Simulation summary

We ran a mean-field microkinetic model on RPBE//rev-vdW-DF2 (worse than guessing on published processes) on thermal ALD of Mo on Mo(321) from MoOCl4, then B2H6 (doses: 10 Pa for 2 s then 100 Pa for 10 s, with 5 s purges) (remark: this model missed its lab check; every site acts as a step edge in the model; saturation is unsure, as dense layers rebuild the surface; no growth of Mo, with solid B2O3 favoured; that may be false, as this functional puts deposition too far uphill; not yet steady) and found that its net Mo deposition per ALD cycle at 100 °C is 0.00 atoms/nm². When an O atom (bonded to 3 Ga; 2.64 Å from the defect) at an O vacancy (charge +2; the missing O was bonded to 3 In and 1 Ga; nearest metals Ga at 2.1 Å, In at 2.2 Å, In at 2.6 Å, In at 2.6 Å and Ga at 3.3 Å) in amorphous In-Ga-O with In:Ga = 2:1 is calculated with HSE06 on r²SCAN geometries (remark: such values missed their lab check; a learned potential made the glass), the ¹⁷O quadrupole coupling C_Q (eQV_zz/h) is 5.03 MHz. We ran ωB97X-D3(BJ) on gaseous Si(vinyl)Cl⁻ (doublet, anion of: chloro(vinyl)silicon) and found that its Hirshfeld charge on Si is -0.25 e, its Hirshfeld charge of the vinyl ligand is -0.43 e, its Hirshfeld charge on Cl is -0.33 e, its Hirshfeld atomic spin population of silicon is 0.66, its Hirshfeld spin on the vinyl (C2H3) fragment is 0.29 and its Hirshfeld atomic spin population of chlorine is 0.06. When an O atom (bonded to 2 In and 1 Ga; 3.34 Å from the defect) at an O vacancy holding one H (charge -1; as H on metal; the missing O was bonded to 3 In and 1 Ga; nearest metals Ga at 2.0 Å, Ga at 2.2 Å, In at 2.3 Å, In at 2.3 Å and In at 2.9 Å) in amorphous InGaZnO₄ (a-InGaZnO₄) is calculated with LAK on r²SCAN geometries (remark: such values missed their lab check; a learned potential made the glass; metals trap two of the electrons, and in HSE06 such forms are almost never as stable as charge +1; includes a lasting rearrangement of the glass), the ¹⁷O quadrupole coupling C_Q (eQV_zz/h) is 3.76 MHz. When an O atom (bonded to 2 In and 2 Zn; 2.86 Å from the defect) at an O vacancy holding one H (charge +1; as H on metal; the missing O was bonded to 2 In and 1 Zn; nearest metals Zn at 1.9 Å, In at 1.9 Å, In at 2.1 Å, Zn at 3.4 Å and Zn at 3.5 Å) in amorphous In-Zn oxide (In:Zn = 1:1) is calculated with HSE06 on r²SCAN geometries (remark: such values missed their lab check; a learned potential made the glass), the ¹⁷O quadrupole coupling C_Q (eQV_zz/h) is -3.03 MHz. When interstitial silicon diffusion in niobium [Im-3m, No. 229] is calculated with RPBE on r²SCAN geometries (remark: the same calculation in r2SCAN missed its lab check), the energy of the highest transition state relative to the substitutional impurity is 2.79 eV. We ran hybrid DFT (HSE06) on CsCl-type LiAg (remark: not checked against measurements) and found that its G/A (ballistic) across (001) is 0.781 ×10¹⁵ S/m², its G/A (ballistic) across (110) is 0.755 ×10¹⁵ S/m², its G/A (ballistic) across (111) is 0.814 ×10¹⁵ S/m² and its mean ballistic G/A, averaged over all planes is 0.782 ×10¹⁵ S/m². We ran transition-state theory on rev-vdW-DF2//r²SCAN+rVV10 on the reaction Al (second layer) + Si (top layer) → Al (top layer) + Si (second layer) (direct exchange between the top two layers; the two bonded atoms swap places directly, with no adatom or vacancy to help) on clean Si(001)-2×1 with −1.5% in-plane biaxial strain (in-plane supercell area 2.29 nm²) (remark: not checked against measurements; the reference surface relaxed to a lower form) and found that its log10 k (k in s⁻¹) at 400 °C is 5.6, its log10 k (k in s⁻¹) at 600 °C is 7.4, its log10 k (k in s⁻¹) at 800 °C is 8.6 and its log10 k (k in s⁻¹) at 1000 °C is 9.4. When the reaction CH2NCH* → CH2* + HCN* on Ni/Si-terminated NiSi(010) (axes b < a < c) is calculated with harmonic transition-state theory on r²SCAN+rVV10//rev-vdW-DF2 (remark: the same calculation in rev-vdW-DF2 missed its lab check on barriers), the log10 of the rate constant of the forward reaction in s⁻¹ at 200 °C is 0.4, the log10 of the rate constant of the forward reaction in s⁻¹ at 300 °C is 2.8, the log10 of the rate constant of the forward reaction in s⁻¹ at 400 °C is 4.4 and the common logarithm of the rate constant of the back reaction in s⁻¹ per site, at 300 °C and unit coverages is -1.7. When the point defect La_{Hf} in monoclinic hafnia (charge +2, spin 3/2, about C1 symmetry, nucleus: Hf with 7 O at 2.05 to 2.18 Å, 7.05 Å from the atom with the most spin) is calculated with PBEsol on HSE06 geometries (remark: a lower, rearranged state exists; the isotropic part lacks core polarization), the Hf-177 isotropic HFCC is -6.39 MHz and the dipolar ¹⁷⁷Hf hyperfine coupling constant T (A∥ = a_iso + 2T) is 0.14 MHz. When the reaction BuSH → SBu* + H* (by S-H scission, opening one of the surface's Si-O bonds; BuSH = butanethiol) on (101) face of α-cristobalite (SiO₂) bearing 4.9 OCH₃ groups per square nanometer (in-plane cell area 1.63 nm²) is calculated with ωB97M-V//r²SCAN+rVV10 (remark: not checked against measurements), the ΔE_rxn (separated reactants → adsorbed products, surface annealed) is 1.01 eV. When Sn monovacancy in a freestanding 1T-phase SnS₂ monolayer is calculated with r²SCAN+rVV10 (remark: the same atoms are lower as another defect; one charge is never the lowest in HSE06 (negative U); such values missed their lab check), the double donor level (2+/1+) above Ev is 0.14 eV, the double donor level (2+/1+) below Ec is 1.81 eV, the ε(+2/+1) vs. vacuum is -6.97 eV, the donor level (1+/0) above Ev is 0.35 eV, the donor ionization energy (1+/0) is 1.60 eV and the ε(+1/0) vs. vacuum is -6.76 eV. We ran harmonic transition-state theory on RPBE//rev-vdW-DF2 on the loss of one O atom from adsorbed O₃ to the Ir(111) surface, leaving O₂* and O*, at an oxygen precoverage of 9.7 atoms per nm² (slab cell with a surface area of 1.03 nm²) (remark: the layer rearranges into a higher form than its reference, and a lower one may exist; it may split as it lands; the search may have missed a lower arrangement of the layer; the barrier may be too low, as DFT didn't follow the whole path) and found that its log10 of the rate constant of the forward reaction in s⁻¹ at 200 °C is 12.8, its log10 of the rate constant of the forward reaction in s⁻¹ at 300 °C is 12.8 and its log10 of the rate constant of the forward reaction in s⁻¹ at 400 °C is 12.8. We ran r²SCAN with semicore states on an In atom (bonded to 5 O at 2.02 to 2.31 Å) in amorphous phase of In-Ga-Zn-O with 3:1:2 cation stoichiometry (quenched sample no. 3, free of defects) (remark: such values missed their lab check, which had only other elements; a learned potential made the glass) and found that its ¹¹⁵In NMR quadrupolar coupling parameter C_Q is -125 MHz. We ran rev-vdW-DF2 on the reaction SiH2* → SiH* + H* on Ru(10-15) and found that its r(Si···H) of the scissile bond in the transition structure is 1.95 angstrom, its transition-state imaginary-mode wavenumber with immobile slab atoms, sign dropped is 236 cm-1, its q_Bader(ads) at the TS is 0.22 e and its zero-point energy correction to the forward activation energy is 0.00 eV. When Ti on Hf's site in HfZrO4 [Pc] (an ordered alloy, in its lowest form at each charge) is calculated with DD-r²SCAN (remark: not checked against measurements), the lowest principal value of the force dipole tensor at defect charge q = 0 (positive when it dilates the crystal) is -7.9 eV, the second-largest principal component of the elastic dipole tensor for charge state 0 (positive if the defect expands the lattice) is -5.9 eV and the elastic dipole tensor, max. principal value (q = 0, > 0 for expansion) is -3.3 eV. When the reaction N-H* + Ir(acac)3 → N-Ir(acac)2* + Hacac (first ligand exchange) on β-Si₃N₄(0001) bearing 6.0 NH₂ groups and 6.0 NH groups per nm² (in-plane supercell area 1.50 nm²) is calculated with HSE06-D3(BJ)//r²SCAN+rVV10 with a ωB97M-V cluster correction (remark: not checked against measurements; a structure isn't fully relaxed), the binding energy before reaction (negative if bound) is -1.03 eV, the reaction energy from separated reactants to separated products is 0.97 eV and the reaction energy excluding product desorption (separated reactants to adsorbed products) is 0.03 eV. When AuAl [P2₁/m, No. 11] (geometry optimized at the r²SCAN level, axis convention b < a < c) is calculated with r²SCAN + Boltzmann transport with a constant mean free path (remark: not checked against measurements), the orbital MR (B ⊥ I, Bλ = 100 T nm, three-axis average) is 2.1 %, the orbital MR (B ⊥ I, Bλ = 1000 T nm, three-axis average) is 45 %, the longitudinal orbital magnetoresistance Δρ/ρ at Bℓ = 100 T nm, averaged over three axes is 0.72 % and the longitudinal orbital magnetoresistance Δρ/ρ at Bℓ = 1000 T nm, averaged over three axes is 15 %. When solid Cu(thd)2 (molecular crystal, space group P21/c, 2 formula units per primitive cell) is calculated with PBE0-D4//rev-vdW-DF2 (remark: the same calculation in rev-vdW-DF2 missed its lab check on differences between like compounds; melting and decomposition are ignored; this method overstates metal-organics' vapor pressures, on average over tenfold; a very soft mode may overstate the entropy and pressure), the log10(p_vap/Pa) at 25 °C is -2.4, the log10(p_vap/Pa) at 125 °C is 3.1, the log10(p_vap/Pa) at 175 °C is 4.8, the log10(p_vap/Pa) at 225 °C is 6.3 and the solid–vapour equilibrium temperature at 1 Torr is 376 K. We ran ωB97M-V/SMD//B3LYP-D4 with no outer waters on aqueous [Ru(C7H4O3)(H2O)4]⁺ (octahedral, doublet, ligand bound by 1 carboxyl O and 1 phenolic O; ligand, in any protonation state: salicylate) and found that its partial charge on Ru from IAO population analysis is 1.35 e, its intrinsic atomic orbital charge on the salicylate ligand is -1.17 e, its average intrinsic atomic orbital (IAO) charge per coordinated water molecule is 0.20 e, its most positive H atomic charge (IAO) is 0.446 e and its net spin population (α − β) on Ru is 0.86. We ran ωB97M-V without VV10//ωB97X-D3(BJ) on gaseous Ga(allyl)Me (name: (allyl)(methyl)gallium) (remark: not checked against measurements) and found that its mean static electronic polarizability volume α′ is 13.8 Å^3. We ran hybrid DFT (HSE06) on the point defect Cl_{C} in 4H-silicon carbide (lowest-energy structure taken separately for each charge) (remark: the spin is unsure; not checked against measurements) and found that its lowest eigenvalue of the elastic dipole tensor in charge state +1, with the Fermi level at the VBM (positive for lattice expansion) is 11.6 eV, its intermediate principal component of the defect elastic dipole in charge state +1, Fermi energy at the valence-band maximum, positive for a defect that expands the host is 17.5 eV and its largest eigenvalue of the defect force-dipole tensor at charge +1, with the Fermi level at the valence band edge (positive when the defect expands the lattice) is 22.0 eV. We ran HSE06 on r²SCAN geometries on an O atom (bonded to 3 In at 2.05 to 2.19 Å) in amorphous In₂O₃ (a-In₂O₃) (quenched sample no. 3, free of defects) (remark: such values missed their lab check; a learned potential made the glass) and found that its ¹⁷O quadrupole coupling C_Q (eQV_zz/h) is 5.09 MHz. When an O atom (bonded to 2 In and 1 Ga; 2.58 Å from the defect) at interstitial H (charge +1; as a hydroxyl; nearest metals Ga at 2.5 Å, Zn at 2.5 Å, In at 3.0 Å, Ga at 3.4 Å and In at 3.4 Å) in amorphous phase of In-Ga-Zn-O with 1:4:1 cation stoichiometry is calculated with DFT (r2SCAN) (remark: such values missed their lab check; a learned potential made the glass), the ¹⁷O quadrupole coupling C_Q (eQV_zz/h) is 4.30 MHz and the quadrupolar asymmetry parameter ηQ is 0.19.